* Ga-Zn-O in the amorphous phase (Ga:Zn at. ratio 1:2), O atom (bonded to 1 Ga and 3 Zn; to 1 Ga and 2 Zn without the defect; 2.70 Å from the defect) at an O vacancy holding two H (charge 0; as two H on metals; the missing O was bonded to 2 Ga and 1 Zn; nearest metals Zn at 1.7 Å, Ga at 2.3 Å, Ga at 2.3 Å, Zn at 3.4 Å and Ga at 3.4 Å): LAK on r²SCAN geometries (remark: such values missed their lab check; a learned potential made the glass) C_Q(¹⁷O) 1.97 MHz